With revPBE+D3(BJ), we obtain for a neutral O-site vacancy in corundum-type In2O3 in R-3c, no. 167 (O-rich limit, 40-atom supercell) (remark: doubtful: it includes the strain energy of another functional's geometry) an E_f of 3.5 eV.